Calculated properties

formula, space group, system, theory, remark, result
Ti6TaIn5, Cmmm, "(010) surface, 6.6 Å film", vdW-DF2, doubtful: it includes the strain energy of another functional's geometry, surface energy σ 0.9 J/m^2
Ag3 Ba1 Sn1, I4mm, "Cu_Ag (5-fold site), substitution level 1/15", DFT-PBEsol, -, substitution energy E_sub 0.2 eV
C4 Nb1 Ta2 Ti1 (110) surface, P4/mmm, 6.6 Å thick, DFT-HSE06, doubtful: it includes the strain energy of another functional's geometry, surface energy σ 1.6 J/m^2
arsenopyrite-type RhP₂ (100) surface, P2₁/c, 15.8 Å thick, DFT-r2SCAN, -, VBM depth below vacuum 5.3 eV